First-principles data

[LAK on r2SCAN geometries] In-Ga-Zn oxide (amorphous, 1:1:4 metal atomic ratio), O atom (bonded to 2 In and 2 Zn at 2.01 to 2.18 Å), sample 2, generated by quenching, no defect introduced (remark: such values missed their lab check; a learned potential made the glass): C_Q(¹⁷O) = -2.80 MHz
[harmonic transition-state theory on r2SCAN+rVV10//rev-vdW-DF2] reaction SiCl2SiCl3* → SiCl3* + SiCl2* on Si-terminated tetragonal MoSi2(112) precovered with 7.3 N per nm², lateral cell area: 1.24 nm² (remark: the same calculation in rev-vdW-DF2 missed its lab check on clean surfaces' barriers; the surface itself rearranges; the layer rearranges into a lower form than its reference; the layer has a lower arrangement that the search missed; may include a further rebuilding of the surface; a lower path, on which other bonds change too, may exist): log10 of the backward rate constant in site⁻¹ s⁻¹ at 300 °C and unit coverages = 0.6
[r2SCAN+rVV10] zinc-blende-type Al0.67Sc0.33N alloyed with Y at a cation fraction of 8.33%, 0 GPa, Al28Sc16Y4N48 quasirandom supercell, single configuration: mean Bader charge on Al atoms = 2.48 e, mean Bader charge on Sc atoms = 1.86 e, mean Bader charge on Y atoms = 1.94 e, mean Bader charge on N atoms = -2.23 e
[PBEsol on rescaled r2SCAN geometries] TiAl (space group P4/mmm), free-standing 0.6 nm diameter [110] nanowire, indices of the four-atom cell, 5 atoms per repeat, as Al3Ti2, 300 K, current along the wire (remark: not checked against measurements): ballistic conductance at -0.2 eV relative to the Fermi level = 3.53 G₀, ballistic conductance at -0.1 eV relative to the Fermi level = 3.73 G₀, ballistic conductance at +0.1 eV relative to the Fermi level = 3.72 G₀, ballistic conductance at +0.2 eV relative to the Fermi level = 3.85 G₀
[harmonic transition-state theory on r2SCAN+rVV10//rev-vdW-DF2] Mo(NH)(PF3)2* → Mo(PF3)2* + NH* on the Mo/N-terminated β-Mo2N(001) surface (remark: the same calculation in rev-vdW-DF2 missed its lab check on barriers): log10 of the forward rate constant in s⁻¹ at 200 °C = 8.1, log10 of the forward rate constant in s⁻¹ at 300 °C = 9.0, log10 of the forward rate constant in s⁻¹ at 400 °C = 9.6, log10 of the backward rate constant in site⁻¹ s⁻¹ at 300 °C and unit coverages = 8.8
[rev-vdW-DF2] bilayer of WSSe (Se-W-S from the bottom) on MoSSe (S-Mo-Se from the bottom) midway between AbA BaB and AbA CbC stacking, sites labeled bottom to top, uppercase for anions and lowercase for cations, strained to the same lattice parameter (remark: not checked against measurements): dipole potential step (upper vacuum relative to lower vacuum) = 53.4 mV
[PBEsol (partly with r2SCAN force constants) + T-matrix and Boltzmann transport] zinc-blende GaAs (space group F-43m), F on As's site, neutral, F relaxed off the site, like an interstitial beside a vacancy (remark: the same calculation in r2SCAN missed its lab check): concentration of defects at which the phonon thermal conductivity at 300 K falls by 10% = 5.6e+18 per cm³, concentration of defects at which the phonon thermal conductivity at 300 K falls by 50% = 8.2e+19 per cm³
[r2SCAN+rVV10] acetone adsorbed on TiN(111), with a full layer of O in the places of the next N, molecular adsorption, coverage 1.08 nm⁻² (remark: an idealized termination; a bond of the surface opens): energy cost of deforming the surface to its adsorbed geometry = 1.47 eV, adsorbate strain energy (distortion/interaction analysis) = 0.14 eV, adsorbate-slab interaction energy, excluding deformation energies = -2.36 eV, E_ads,nl (nonlocal dispersion part of the adsorption energy) = -0.15 eV
[r2SCAN with HSE06 band edges] Al7N8Sc (space group Cm, monoclinic), interstitial molybdenum atom, ordered alloy, under the most favorable growth conditions for the defect, Δμ_Mo = 0 eV relative to the elemental phase (remark: a lower state may be missing; not checked against measurements): ΔEf(q = +1) with the Fermi energy at the VBM = 4.46 eV, ΔEf(q = 0) with the Fermi energy at the VBM = 8.52 eV
[r2SCAN+rVV10] HBr adsorbed on clean Ge(100)-p(2×2) with tilted dimers, 6.3 molecules nm⁻², A = 1.28 nm² per surface cell (remark: a rebuilt layer, which a real surface needn't reach): mean net atomic charge (Bader) of added H with 1 Ge neighbors = -0.27 e, ⟨d(H–Ge)⟩ for added H bonded to 1 Ge = 1.522 Å
[hybrid DFT (HSE06)] SrMgPt (space group Pnma), r2SCAN structure, axes b < a < c: areal ballistic conductance for transport normal to the (111) plane = 0.365 ×10¹⁵ S/m²
[RPBE//rev-vdW-DF2] cyclo[C(CHCH3)CHCHCHCHCH]* + * → cyclo[C(CHCH2)CHCHCHCHCH]* + H* over Ru(0001) (remark: not checked against measurements): energy of reaction with all species adsorbed separately = -0.10 eV